{"compound": "2H-gold", "measured": "Au (3-layer polytype, Fm-3m): Debye temperature = 170 K (calorimetric, Debye curve fitted where Cm = half of 3R)", "method": "EAM (force field)", "elastic Debye temperature [K]": 162.0}